With r2SCAN+rVV10, we obtain for charge-compensated Lu-doped tetragonal HfO2 (P42/nmc) with Lu on 6.25% of cation sites and vacancies on 1.56% of O sites (coherent with the (111) plane of the polar phase at -2% biaxial strain, in its own most stable orientation, one SQS supercell (Hf30Lu2O63)) (remark: the tetragonal cell is distorted, and is tetragonal only on average) a mean Born effective charge of Lu of 3.92 e, a mean Born effective charge of Hf of 5.17 e and a mean Born effective charge of O of -2.58 e.